Calculated properties

[PBEsol on rescaled r2SCAN geometries] cubic NiAl (nickel monoaluminide) (#221), helium interstitial defect, p(He) = 1 bar, compound formation neglected (remark: not checked against measurements): log10 of the solubility in He atoms per host atom (100 °C) = -69.1, log10 of the solubility in He atoms per host atom (400 °C) = -40.7, log10 of the solubility in He atoms per host atom (800 °C) = -27.6